We ran DFT (PBEsol) on neutral Bi on the Ga site (BiGa) (5-fold site) in Sr₂Pt₄Ga₃Bi in C222 (30-atom cell) and found that its electronic density of states near the Fermi level (within about 0.4 eV) is 0.452 states/eV per atom.